Crystal  Space group  Case  Functional  Remark  Result
Al₄Ag  R-3m  -3.6% uniaxial strain along [1-100]  optB86b-vdW  -  density of states N(E) averaged over approximately EF ± 0.2 eV 0.308 states/eV per atom
Li₂IrAl  I4/mmm  on the lattice of MgIrLi2  LAK  doubtful  density of states N(E) averaged over approximately EF ± 0.2 eV 0.371 states/eV per atom; avg. Fermi velocity vF 6.921 10⁵ m/s
In₃Cu  P6₃/mmc  -  r2SCAN meta-GGA  -  density of states N(E) averaged over approximately EF ± 0.2 eV 0.375 states/eV per atom; relative energy E_rel (reference: P3m1 structure) 54.16 meV/atom
Zn₂CuPdSr₄  P-6m2  -  rVV10  -  density of states N(E) averaged over approximately EF ± 0.2 eV 0.770 states/eV per atom; shear modulus (VRH average) 9.52 GPa; Young's modulus (Voigt–Reuss–Hill average) 25.17 GPa; elastic stiffness c11 48.20 GPa; elastic stiffness c12 25.80 GPa; elastic stiffness c13 13.04 GPa
Ni4SnSb  P4mm  +3% shear strain between [001] and [110]  r2SCAN meta-GGA  -  density of states N(E) averaged over approximately EF ± 0.2 eV 0.666 states/eV per atom; E_strain 1.757 meV/atom; shear stress σs 1.274 GPa
CsCl-type CoSi  Pm-3m  -0.5% uniaxial strain along [111]  PBEsol+SOC  -  density of states N(E) averaged over approximately EF ± 0.2 eV 0.900 states/eV per atom; largest atomic spin magnetic moment 0.471 μB; highest atom-resolved orbital moment mL in absolute value 0.012 μB
ZrSrSb  I4/mmm  -  DFT-LDA  -  density of states N(E) averaged over approximately EF ± 0.2 eV 0.911 states/eV per atom
CdPdMnTi  Pmmm  -1.5% biaxial strain in the (010) plane  GGA-PBEsol  doubtful  density of states N(E) averaged over approximately EF ± 0.2 eV 0.831 states/eV per atom; avg. Fermi velocity vF 2.474 10⁵ m/s; spin polarization ratio near the Fermi energy -55.35 %; largest atomic spin magnetic moment 2.339 μB; E_strain 3.654 meV/atom; average in-plane stress (tensile positive) -2.670 GPa
ordered Ta₁.₅Nb₀.₅WCo  Pmm2  -  HSE12s  doubtful: a missing or small moment may come from starting with too little spin, or none  density of states N(E) averaged over approximately EF ± 0.2 eV 0.533 states/eV per atom
Sb₃Se₄  R-3m  -2.4% uniaxial strain along [11-20]  r2SCAN+D3(BJ)  -  density of states N(E) averaged over approximately EF ± 0.2 eV 0.301 states/eV per atom; E_strain -2.783 meV/atom; uniaxial stress σ (positive in tension) 1.103 GPa
Tl2NbBr2I4  I4/mmm  -  r2SCAN meta-GGA  -  density of states N(E) averaged over approximately EF ± 0.2 eV 0.701 states/eV per atom
Zr₂Hf₃N₄  C2/m  +1.2% biaxial strain in the (001) plane  r2SCAN meta-GGA  -  density of states N(E) averaged over approximately EF ± 0.2 eV 0.374 states/eV per atom; E_strain 4.977 meV/atom; average in-plane stress (tensile positive) 5.091 GPa
Y2Co3NiSi4  C222  -  GGA-PBEsol  doubtful  density of states N(E) averaged over approximately EF ± 0.2 eV 0.709 states/eV per atom
trigonal BaSi₂  -  -  PBEsol+D3(BJ)  -  density of states N(E) averaged over approximately EF ± 0.2 eV 0.377 states/eV per atom; avg. Fermi velocity vF 5.907 10⁵ m/s
1T-VSe2  P-3m1  at 0.5 GPa  r2SCAN+D3(BJ)  -  density of states N(E) averaged over approximately EF ± 0.2 eV 0.517 states/eV per atom; avg. Fermi velocity vF 1.776 10⁵ m/s; spin polarization ratio near the Fermi energy 82.96 %; shear modulus (VRH average) 10.63 GPa; Young's modulus (Voigt–Reuss–Hill average) 29.49 GPa; elastic stiffness c11 83.25 GPa
Pt₇Au₂  P-31m  -  DFT-LDA  -  density of states N(E) averaged over approximately EF ± 0.2 eV 1.303 states/eV per atom; shear modulus (VRH average) 59.22 GPa; Young's modulus (Voigt–Reuss–Hill average) 166.0 GPa; elastic stiffness c11 404.2 GPa; elastic stiffness c12 232.9 GPa; elastic stiffness c13 214.2 GPa